{"formula": "adlayer of cod on Si-terminated PtSi(011) (axes b < a < c)", "case": "1.58 nm² cell, cod: 1,5-cyclooctadiene", "xc": "rev-vdW-DF2", "electron work function at a surface coverage of 0.6 nm⁻² [eV]": 4.67, "average QTAIM (Bader) charge per adsorbate at 0.6 nm⁻² [e]": -1.08, "electron work function at a surface coverage of 1.9 nm⁻² [eV]": 4.26, "average QTAIM (Bader) charge per adsorbate at 1.9 nm⁻² [e]": -1.12, "electron work function at a surface coverage of 2.5 nm⁻² [eV]": 4.13, "average QTAIM (Bader) charge per adsorbate at 2.5 nm⁻² [e]": -1.13}
{"formula": "amorphous InZnO_x (In/Zn = 1/3)", "case": "Zn atom (bonded to 4 O at 1.93 to 2.07 Å), defect-free, quenched sample 1", "xc": "r²SCAN", "remark": "such values missed their lab check; a learned potential made the glass", "C_Q (e²qQ/h) of ⁶⁷Zn [MHz]": 12.3, "η (EFG)": 0.10}